DFT results

| formula | space group | case | functional | result |
|---|---|---|---|---|
| B3 BeTe | - | (001)-plane biaxial strain: +1.6%, cell clamped out of plane | DFT (PBEsol) | mean distance to the nearest neighbour 2.454 Å; shortest distance from Te to its first shell of neighbours 2.454 Å; longest distance from Te to its first shell of neighbours 2.454 Å |
| 3R-CuGaO2 | - | +3.6% uniaxial deformation along [0001], cell otherwise fixed | DFT (PBEsol) | mean distance to the nearest neighbour 1.932 Å; shortest distance from O to its first shell of neighbours 1.905 Å; longest distance from O to its first shell of neighbours 2.015 Å |
| NbZrN2 (niobium zirconium nitride) | P4/nmm, No. 129 | at the lattice parameters of HfZrN2 | r2SCAN meta-GGA | mean distance to the nearest neighbour 2.212 Å; mean distance from the Nb site to its 6 nearest neighbours 2.277 Å |
| InAlN2 | R-3m | +2% biaxial strain in the (0001) plane, other dimensions held | DFT (PBEsol) | mean distance to the nearest neighbour 2.170 Å; shortest distance from Al to its first shell of neighbours 2.122 Å; longest distance from Al to its first shell of neighbours 2.122 Å |